Calculated properties

compound	symmetry	system	functional	remark	result
YRu2B2	Fddd	(110) surface	DFT-r2SCAN	-	E_vac − E_F 4.65 eV
Na8GaAl4HSi6BO26F	No. 1	-	DFT-HSE06	-	calculated E_g 5.02 eV
ZrVSi (zirconium vanadium silicide)	No. 129	-	DFT-r2SCAN	-	heat of formation -0.81 eV atom⁻¹
ScMo2N4 (scandium molybdenum nitride)	No. 194	(0001) surface	DFT-r2SCAN	-	E_vac − E_F 7.08 eV
Na4Pd3Ge4	P4/mnc	-	r²SCAN+rVV10	-	K_0 52 GPa
LuIr3Ge2 (lutetium iridium germanide)	No. 74	helium interstitial	DFT (LDA)	-	interstitial helium binding energy -1.10 eV; effective volume of one added helium atom 1.5 Å3; change in total cell magnetisation on addition of one helium atom 0.00 μ_B
Cd2Hf5N4 (cadmium hafnium nitride)	No. 194	-	DFT-r2SCAN	-	heat of formation -1.41 eV atom⁻¹
hexagonal pentatitanium trisilicide	-	(10-10) surface	DFT-r2SCAN	-	γ_surf 2.44 J m⁻²
Cd3ZnO4	Pmn21	N on O's site	r²SCAN, against HSE06's band edges	-	E_C − E_D 0.81 eV; energy separation between the deepest defect level and the nearest band edge 0.49 eV
Y-Pd compound Y2Pd	No. 139	(105) surface	DFT-r2SCAN	-	E_vac − E_F 3.14 eV
Sr2Ti2Sb2OF2	I4/mmm	(103) surface	DFT-r2SCAN	on the TiO side of (103), next to Ti	dissociation barrier of adsorbed CH4 (r2SCAN) 0.89 eV; dissociative adsorption barrier of gas-phase CH4 (r2SCAN) 0.67 eV; CH4 dissociated-state energy with the fragments next to each other (r2SCAN meta-GGA) -0.01 eV; CH4 dissociation TS energy (r2SCAN) 0.67 eV
Ba2VS4 (barium vanadium sulfide)	No. 62	(001) surface, slab: large	the study of adsorption in HSE06+D4 (starting from r²SCAN's structures)	-	ΔE_ads of H (HSE06-D4) -0.14 eV
Tm4Rh7Ge6	Im-3m	(211) surface	DFT-r2SCAN	-	E_vac − E_F 3.95 eV
hafnium germanate	No. 88	-	DFT-HSE06	-	calculated minimum direct band gap 6.40 eV; density 8.46 g/cm³; signed distance to the hull of all other phases (positive above) -17 meV per atom
Lu2ZnSe4 (lutetium zinc selenide)	No. 227	(311) surface	DFT-r2SCAN	-	γ_surf 0.65 J m⁻²
KMn4Se8 (potassium manganese selenide)	No. 166	-	DFT-r2SCAN	-	maximum local moment m_max 3.77 μ_B; net magnetization 0.49 T; Fermi-level spin polarization magnitude 100 %; energy change from FM to the most stable non-FM ordering 70 meV per magnetic atom
Cu-In compound Cu3In	No. 221	-	DFT-r2SCAN	-	magnetization M 0.00 μ_B/atom
Fe2RhPd	P4mm	-	DFT-r2SCAN	-	cell volume per atom 13.5 Å^3/atom
Ca2Ti3Ge4 (calcium titanium germanide)	No. 14	-	DFT-r2SCAN	-	modulus of rigidity 61 GPa; Young's modulus 149 GPa
BaSn2O5 (barium tin oxide)	No. 2	-	DFT-HSE06	-	heat of formation -2.02 eV atom⁻¹
Mn-Co compound MnCo	No. 221	-	DFT-r2SCAN	-	density 8.25 g/cm³; signed distance to the hull of all other phases (positive above) 70 meV per atom; atomisation energy per atom 4.08 eV atom⁻¹; density of states at the Fermi level 0.74 per eV per atom
pyrite-type cobalt phosphosulfide	-	(100) surface	DFT-r2SCAN	on (100), next to Co and P	dissociative adsorption barrier of gas-phase H2 (r2SCAN) 0.26 eV; dissociation barrier of adsorbed H2 (r2SCAN) 0.57 eV; H2 dissociation TS energy (r2SCAN) 0.26 eV; H2 dissociated-state energy with the fragments next to each other (r2SCAN meta-GGA) -0.96 eV
Zr-Pt-Au compound ZrPtAu2	No. 59	-	DFT-r2SCAN	-	cell volume per atom 17.6 Å^3/atom
MgPd4	Cmmm	(151) surface	RPBE	-	H adsorption energy (RPBE) -0.46 eV; O adsorption energy (RPBE) 1.10 eV; ΔE_H* − ΔE_O* (RPBE) -1.56 eV